{"compound": "Ca₂MnTe₃", "space_group": "Cmcm", "method": "hybrid DFT (HSE06)", "theoretical band gap [eV]": 2.16}
{"compound": "Ga₂Ir₄MgZn", "space_group": "P4/mmm", "method": "DFT (r2SCAN)", "remark": "metallic, and in good metals electrons carry most of the heat", "bulk over shear modulus": 2.04, "longitudinal sound speed [km/s]": 4.98, "transverse sound speed [km/s]": 2.71, "mean sound speed [km/s]": 3.03, "Debye temperature [K]": 375, "minimum lattice thermal conductivity [W/(m K)]": 1.0}
{"compound": "Cl₈NaNpSn₂", "space_group": "P1̄", "method": "r²SCAN+rVV10", "site moments (Np) [μB]": 3.68}
{"compound": "Li4Be3(AsO4)3Cl", "space_group": "P-43n", "method": "DFT (r2SCAN)", "electrons per atom (filled shells, As 4s)": 0.6, "band centre from the valence band top (filled shells, As 4s) [eV]": -8.05, "electrons per atom (filled shells, As 4p)": 1.2, "band centre from the valence band top (filled shells, As 4p) [eV]": -4.38, "electrons per atom (filled shells, O 2p)": 5.0, "band centre from the valence band top (filled shells, O 2p) [eV]": -2.01}
{"compound": "AgAsOPu", "space_group": "P4/nmm", "method": "DFT (r2SCAN)", "nearest neighbours (Pu–O) [Å]": 2.33, "nearest neighbours (Ag–As) [Å]": 2.71}
{"compound": "CsLiRuF6", "space_group": "P312", "method": "hybrid DFT (HSE06)", "theoretical band gap [eV]": 2.56}
{"compound": "C₂Hf₃Sn MAX phase", "method": "DFT (r2SCAN)", "remark": "metallic, and in good metals electrons carry most of the heat", "bulk over shear modulus": 1.43, "longitudinal sound speed [km/s]": 5.25, "transverse sound speed [km/s]": 3.16, "mean sound speed [km/s]": 3.50, "Debye temperature [K]": 416, "minimum lattice thermal conductivity [W/(m K)]": 1.0}
{"compound": "NbPd₄Pt₄", "space_group": "I4/mmm", "method": "DFT (r2SCAN)", "volume [Å³ per atom]": 15.3}